Computed values

When a C atom (in CH4Cl2HfN; bonded to 3 H and N) of the adsorbed product of the step O-HfCl3* + MeNH2 → O-HfCl2(NHMe)* + HCl (earlier: HfCl4 binds at O-H and loses Cl as HCl) on (101) surface of α-cristobalite SiO2 with a single-silanol density of 4.9 nm⁻² (adsorbed at an areal density of 0.61/nm²) is calculated with HSE06 ΔSCF on r²SCAN+rVV10 geometries (remark: its lab check passed, but had no case like this; the product may have lower forms), the carbon 1s ionisation energy referred to the adsorbate-free surface's vacuum level after calibration against a single measured line is 291.12 eV.

When a C atom (bonded to H, N and C, and to Ru of the surface; one of 2 alike) of intact adsorbed pyridine on bare (0001)-oriented ruthenium surface (adsorbed at an areal density of 0.99/nm²) is calculated with PBEsol ΔSCF on r²SCAN+rVV10 geometries (remark: its lab check passed, but had no case like this), the C 1s binding energy (referenced to the Fermi level, calibrated to one measured line) is 285.16 eV.